compound	symmetry	functional	net magnetic moment μ [Bohr magnetons per atom]
LiBiS2	#141	GGA-PBE	0.00
AuP2	C2/c	r²SCAN	0.00